DFT results

Within r2SCAN meta-GGA, the (10-11) surface of TaN [P-62m] (ε-phase structure, 17.1 Å slab, relaxed in the 1×1 cell, cut between atomic planes 0.53 Å apart, with N outermost on both sides, for the Ta atom 0.55 Å below the outermost atom) (remark: r2SCAN probably overstates the clean faces' magnetism) is found to have an out-of-plane displacement Δz from the bulk site (positive outward) of -0.11 angstrom, a lateral displacement relative to the bulk-terminated position of 0.10 angstrom, a net Bader charge of 1.60 e and a closest Ta-N contact of 1.97 angstrom.